formula, symmetry, method, K0 [GPa]
Sc₆AlN₇ (scandium aluminum nitride), Immm, PET-OMAD-S (machine-learned potential), 201
As4Se5, P21/m, r2SCAN+D3(BJ), 15